First-principles data

With r2SCAN+rVV10, we obtain for a surface W atom (bonded to 10 W, and to Si of the adsorbate; level with the adsorbate-free surface's top heavy atom) beside the adsorbed product of the step SiCl4 → SiCl3* + Cl* on bare W(110) (coverage 0.88 per nm²) (remark: the product may have lower forms) a length of the shortest tungsten–tungsten bond of 2.70 Å, a max. W-W bond distance of 3.20 Å and a distance from surface W to the bonded Si atom of the adsorbate of 2.43 Å.